Calculated properties

With harmonic transition-state theory on optB88-vdW//rev-vdW-DF2, we obtain for the reaction AlH(CH3)2Cl* → AlH(CH3)Cl* + CH3* on Al/Rh-terminated RhAl(110) (remark: the same calculation in rev-vdW-DF2 missed its lab check on barriers; a bond is so stretched that an adsorbate may be little more than its pieces; only an estimate, as no saddle converged) a log10 of the forward rate constant in s⁻¹ (200 °C) of 12.9, a log10 of the forward rate constant in s⁻¹ (300 °C) of 12.9 and a log10 of the forward rate constant in s⁻¹ (400 °C) of 12.8.
With transition-state theory with Eckart tunneling on r2SCAN-D4//ωB97X-D3(BJ), we obtain for the gas-phase reaction HCl + Si(CH3)(OSiH3)3 → CH4 + SiCl(OSiH3)3 (second reactant: a molecular model of a methyl; surface modeled: a low-k organosilicate) (remark: not checked against measurements) a log10 of the rate constant in cm³ molecule⁻¹ s⁻¹ (100 °C, high-pressure limit) of -34.4, a log10 of the rate constant in cm³ molecule⁻¹ s⁻¹ (200 °C, high-pressure limit) of -30.0, a log10 of the rate constant in cm³ molecule⁻¹ s⁻¹ (300 °C, high-pressure limit) of -27.1 and a log10 of the rate constant in cm³ molecule⁻¹ s⁻¹ (400 °C, high-pressure limit) of -25.1.
With RPBE on rescaled r2SCAN geometries, we obtain for an isolated 0.69 nm thick (112) slab of titanium trialuminide (space group I4/mmm) (D022 structure, 3 atomic layers) (remark: functionals differ widely on its moments) a largest atomic magnetic moment of 0.51 μB, a lowest atomic magnetic moment (negative if opposed to the largest) of 0.00 μB and a net sum of the atomic magnetic moments (per 12-atom cell) of 1.34 μB.
With rev-vdW-DF2, we obtain for the reaction Ru(dmpd)* + O* → Ru(CH3C(CH)CHC(CH2)CH3)* + OH* on Ru(0001) (dmpd: 2,4-dimethylpentadienyl) (remark: this method puts whole depositions too far uphill) a reaction energy (each species adsorbed separately) of 0.37 eV.
Calculations on perovskite-structured CaTiO₃ ((111) film at +2% biaxial strain, space group Pc, pseudocubic axes a ≤ b ≤ c) with LDA (remark: the same calculation in PBEsol on the r2SCAN+rVV10 structure missed its lab check) yield an optical permittivity along a of 6.32, an optical permittivity along b of 6.32 and an optical permittivity along c of 6.22.
Calculations on the gas-phase reaction SiH3N(CH3)2 → HN(CH3)2 + SiH2 with r2SCAN+rVV10//PBE0-D3(BJ) (remark: the same calculation in ωB97M-V missed its lab check on main-group barriers; the saddle lies below the separated products) yield an activation enthalpy at 298 K (one step) of 256.3 kJ/mol.
Calculations on an interstitial nitrogen atom complexed with an interstitial oxygen atom in 4H-carborundum (4H polytype, charge +1, on the C site with 4 Si at 1.89 Å, atom: Si with 1 N at 1.63 Å, 1 O at 1.73 Å and 2 C at 1.78 Å, 1.6 Å from the defect) with PBEsol ΔSCF on r2SCAN geometries (remark: such values missed their lab check; the frozen core may make Si's shifts 10 to 20% too large) yield a core-level Si 2p binding-energy shift (relative to the same site in the perfect crystal) of 0.86 eV and a core-level Si 2p binding-energy shift (relative to the mean over Si's sites in the perfect crystal) of 0.88 eV.
With G₀W₀@r2SCAN + r2SCAN relaxation energies, we obtain for an interstitial zinc atom in alpha-tellurium(IV) oxide (space group P4₁2₁2) (remark: a lower state may be missing; the host's gap may be too narrow; the carriers probably lie mostly on the host's atoms; not converged with the cell's size; not checked against measurements) a transition level above valence band (+2/0) of 2.72 eV.
Calculations on Al substituting for Ta in amorphous Ru₅₀Ta₅₀ (mean over sites) with r²SCAN (remark: a learned potential made the glass) yield a Bader charge of Al of 1.38 e, a Bader volume of Al of 8.8 Å³, a magnetic moment of Al of 0.0 μB and a distance from Al to its nearest atom of 2.63 Å.
Calculations on gaseous Te(SiMe3)F (name: fluoro(trimethylsilyl)tellurium) with ωB97X-D3(BJ) yield a Hirshfeld charge on the Te atom of 0.11 e, a Hirshfeld charge on the trimethylsilyl ligand of 0.13 e and a Hirshfeld charge on the F atom of -0.24 e.
With r2SCAN on HSE06 geometries, we obtain for Sc on Si's site in alpha-quartz SiO2 (space group P3221) (charge +1, spin 1, about C1 symmetry, nucleus: O with 2 Si at 1.61 Å, 2.57 Å from the atom with the most spin) (remark: a lower, rearranged state exists) a quadrupole coupling eQVzz/h of ¹⁷O of -5.06 MHz and a net spin on the atom (in its Voronoi cell) of 0.035 electrons.
With r²SCAN, we obtain for F_i defect in amorphous In-Ga-Zn oxide, cation ratio In:Ga:Zn = 3:1:1 (at a site where it rests at charge -1 as a fluoride ion, with F bonded to In at 2.20 Å, In at 2.32 Å, In at 2.52 Å, Fermi level at the conduction band minimum, against ½F2) (remark: a learned potential made the glass; not checked against measurements; one site in one model) a formation energy (charge -1) of -2.76 eV.